{"compound": "La10Dy2Al3Sn", "space_group": "Pmm2", "method": "r2SCAN meta-GGA", "remark": "4f moments left out", "magnetization M [μB per atom]": 0.0}
{"compound": "LaNbO4", "space_group": "P21/c", "method": "r2SCAN meta-GGA", "magnetization M [μB per atom]": 0.0}
{"compound": "LiLa3O2N2", "space_group": "Cm", "method": "r2SCAN meta-GGA", "magnetization M [μB per atom]": 0.0}
{"compound": "Yb2PdAg2Zn4", "space_group": "P1", "method": "r2SCAN meta-GGA", "magnetization M [μB per atom]": 0.0}
{"compound": "CaHfS3", "space_group": "Cmcm", "method": "r²SCAN+rVV10", "magnetization M [μB per atom]": 0.0}
{"compound": "RhCuBe2", "space_group": "P4/mmm", "method": "r2SCAN meta-GGA", "magnetization M [μB per atom]": 0.0}
{"compound": "LiCoP", "space_group": "P4/nmm", "method": "r2SCAN meta-GGA", "remark": "the magnetic order is undecided", "magnetization M [μB per atom]": 0.1}
{"compound": "LaPdBi", "space_group": "F-43m", "method": "r2SCAN meta-GGA", "magnetization M [μB per atom]": 0.0}
{"compound": "Sc2GaO3(BO3)", "space_group": "P21/m", "method": "r2SCAN meta-GGA", "magnetization M [μB per atom]": 0.0}
{"compound": "K2ZnMo2O8·2H2O", "space_group": "P-1", "method": "r²SCAN+rVV10", "magnetization M [μB per atom]": 0.0}
{"compound": "Na2AgAs", "space_group": "Cmcm", "method": "r2SCAN meta-GGA", "magnetization M [μB per atom]": 0.0}
{"compound": "TlAsTe2", "space_group": "P21", "method": "r2SCAN meta-GGA", "magnetization M [μB per atom]": 0.0}
{"compound": "K2BaO2", "space_group": "P-3m1", "method": "r²SCAN+rVV10", "magnetization M [μB per atom]": 0.0}
{"compound": "Mo2TcAl2Si4", "space_group": "I4/mmm", "method": "DFT (PBEsol)", "magnetization M [μB per atom]": 0.0}
{"compound": "Ba3GeO", "space_group": "R-3c", "method": "r2SCAN meta-GGA", "magnetization M [μB per atom]": 0.0}
{"compound": "GeO2", "space_group": "I41/amd", "method": "r2SCAN meta-GGA", "magnetization M [μB per atom]": 0.0}
{"compound": "Rb2Ge2O5", "space_group": "R32", "method": "r²SCAN+rVV10", "magnetization M [μB per atom]": 0.0}
{"compound": "WCoB", "space_group": "Pnma", "method": "r2SCAN meta-GGA", "magnetization M [μB per atom]": 0.0}
{"compound": "LiNi", "space_group": "P-6m2", "method": "r2SCAN meta-GGA", "magnetization M [μB per atom]": 0.0}
{"compound": "LiPaP2", "space_group": "I41/amd", "method": "r²SCAN+rVV10", "magnetization M [μB per atom]": 0.0}
{"compound": "CuCd2AlTe4", "space_group": "I-42m", "method": "HSE06 hybrid DFT", "magnetization M [μB per atom]": 0.0}
{"compound": "Na3Ga5S6", "space_group": "C2/m", "method": "r2SCAN meta-GGA", "magnetization M [μB per atom]": 0.0}
{"compound": "HgIBr", "space_group": "Cmc21", "method": "r²SCAN+rVV10", "magnetization M [μB per atom]": 0.0}
{"compound": "scheelite-type AgTcO4", "space_group": "I41/a", "method": "r²SCAN+rVV10", "magnetization M [μB per atom]": 0.0}